Computed values

HSE06+D3 predicts that ZnGa2S4 [P-3m1, No. 164] (at 4 GPa) has a V/N of 18.8 Å³ per atom.

MACE-MPA-0 (machine-learned potential) gives TaNb3P4 [Cm, No. 8] a V/N of 15.5 Å³ per atom.

PET-OMat-S (machine-learned potential) predicts that Mo4Au3O12 [Im-3, No. 204] (+1% biaxial strain parallel to (001)) has a V/N of 12.7 Å³ per atom.

PET-OMat-S (machine-learned potential) gives CaPb2Te3 [Immm, No. 71] a V/N of 34.7 Å³ per atom.